First-principles data

With r2SCAN and r2SCAN+rVV10, we obtain for Cd3Te2Se [Cc, no. 9] (remark: signs depend on the cell's orientation) an electrons' part of the Pockels coefficient (r33) of 5.05 pm/V, an electrons' part of the Pockels coefficient (r21) of 3.58 pm/V, an electrons' part of the Pockels coefficient (r11) of -3.52 pm/V, an electrons' part of the Pockels coefficient (r62) of 3.56 pm/V, an electrons' part of the Pockels coefficient (r42) of -2.51 pm/V and an electrons' part of the Pockels coefficient (r23) of -2.53 pm/V.
With r2SCAN meta-GGA, we obtain for SnB4S7 [Pmn21, no. 31] (remark: signs depend on the cell's orientation) an electrons' part of the Pockels coefficient (r33) of 1.22 pm/V, an electrons' part of the Pockels coefficient (r13) of -0.85 pm/V, an electrons' part of the Pockels coefficient (r23) of -0.51 pm/V, an electrons' part of the Pockels coefficient (r51) of -0.97 pm/V and an electrons' part of the Pockels coefficient (r42) of -0.55 pm/V.
Calculations on CuAl5Se8 [C2, no. 5] with r2SCAN meta-GGA (remark: signs depend on the cell's orientation) yield an electrons' part of the Pockels coefficient (r12) of -1.11 pm/V, an electrons' part of the Pockels coefficient (r61) of -1.10 pm/V, an electrons' part of the Pockels coefficient (r32) of 0.89 pm/V, an electrons' part of the Pockels coefficient (r43) of 0.88 pm/V, an electrons' part of the Pockels coefficient (r22) of -0.62 pm/V and an electrons' part of the Pockels coefficient (r52) of -0.34 pm/V.
With r2SCAN meta-GGA, we obtain for BiRhSe [P213, no. 198] (remark: signs depend on the cell's orientation) an electrons' part of the Pockels coefficient (r41) of 1.18 pm/V.
Calculations on MgHgCd2Se4 [I-42m] with r2SCAN and r2SCAN+rVV10 (remark: signs depend on the cell's orientation) yield an electrons' part of the Pockels coefficient (r63) of -3.65 pm/V and an electrons' part of the Pockels coefficient (r41) of -3.62 pm/V.
With r2SCAN meta-GGA, we obtain for CuCo4GaS8 [F-43m, no. 216] (remark: signs depend on the cell's orientation) an electrons' part of the Pockels coefficient (r41) of -0.56 pm/V.
Calculations on chalcopyrite BeSnAs2 with r2SCAN meta-GGA (remark: signs depend on the cell's orientation) yield an electrons' part of the Pockels coefficient (r63) of -1.34 pm/V and an electrons' part of the Pockels coefficient (r41) of -1.43 pm/V.
With r2SCAN meta-GGA, we obtain for Zn3ScGaO6 [R3m, no. 160] (remark: signs depend on the cell's orientation) an electrons' part of the Pockels coefficient (r51) of -0.44 pm/V, an electrons' part of the Pockels coefficient (r13) of -0.43 pm/V, an electrons' part of the Pockels coefficient (r33) of -0.14 pm/V and an electrons' part of the Pockels coefficient (r22) of -0.01 pm/V.
With r2SCAN meta-GGA, we obtain for YAs3O9 [Cc] (remark: signs depend on the cell's orientation) an electrons' part of the Pockels coefficient (r42) of -0.85 pm/V, an electrons' part of the Pockels coefficient (r23) of -0.84 pm/V, an electrons' part of the Pockels coefficient (r33) of 0.33 pm/V, an electrons' part of the Pockels coefficient (r11) of -0.40 pm/V, an electrons' part of the Pockels coefficient (r13) of 0.13 pm/V and an electrons' part of the Pockels coefficient (r62) of 0.18 pm/V.
Calculations on Sc2Zr5O13 [R3] with r2SCAN meta-GGA (remark: signs depend on the cell's orientation) yield an electrons' part of the Pockels coefficient (r13) of 0.02 pm/V, an electrons' part of the Pockels coefficient (r33) of -0.03 pm/V, an electrons' part of the Pockels coefficient (r51) of 0.02 pm/V, an electrons' part of the Pockels coefficient (r22) of -0.04 pm/V, an electrons' part of the Pockels coefficient (r11) of -0.04 pm/V and an electrons' part of the Pockels coefficient (r41) of 0.00 pm/V.
With r2SCAN and r2SCAN+rVV10, we obtain for GaSeS [P1] (remark: signs depend on the cell's orientation) an electrons' part of the Pockels coefficient (r22) of -1.49 pm/V, an electrons' part of the Pockels coefficient (r13) of 2.50 pm/V, an electrons' part of the Pockels coefficient (r43) of -2.40 pm/V, an electrons' part of the Pockels coefficient (r11) of -5.13 pm/V, an electrons' part of the Pockels coefficient (r23) of 1.16 pm/V and an electrons' part of the Pockels coefficient (r62) of -2.15 pm/V.
With r2SCAN meta-GGA, we obtain for K3TaF8 [P63mc] (remark: signs depend on the cell's orientation) an electrons' part of the Pockels coefficient (r33) of -0.20 pm/V, an electrons' part of the Pockels coefficient (r51) of 0.06 pm/V and an electrons' part of the Pockels coefficient (r13) of 0.06 pm/V.
With r2SCAN meta-GGA, we obtain for ordered Mg0.25Zn0.75S [I-42m, no. 121] (remark: signs depend on the cell's orientation) an electrons' part of the Pockels coefficient (r63) of 1.12 pm/V and an electrons' part of the Pockels coefficient (r41) of 1.12 pm/V.
Calculations on Cs2LiPO4 [Cmc21, no. 36] with r2SCAN meta-GGA (remark: signs depend on the cell's orientation) yield an electrons' part of the Pockels coefficient (r33) of 0.99 pm/V, an electrons' part of the Pockels coefficient (r13) of -0.86 pm/V, an electrons' part of the Pockels coefficient (r51) of -0.88 pm/V, an electrons' part of the Pockels coefficient (r42) of 0.36 pm/V and an electrons' part of the Pockels coefficient (r23) of 0.36 pm/V.
With r2SCAN and r2SCAN+rVV10, we obtain for 2H-MoSeS [P63mc, no. 186] (remark: signs depend on the cell's orientation) an electrons' part of the Pockels coefficient (r33) of 4.71 pm/V, an electrons' part of the Pockels coefficient (r51) of 0.14 pm/V and an electrons' part of the Pockels coefficient (r13) of 0.06 pm/V.
With r2SCAN meta-GGA, we obtain for Ca4AsNSe [I4mm, no. 107] (remark: signs depend on the cell's orientation) an electrons' part of the Pockels coefficient (r33) of -0.05 pm/V, an electrons' part of the Pockels coefficient (r13) of 0.30 pm/V and an electrons' part of the Pockels coefficient (r51) of 0.32 pm/V.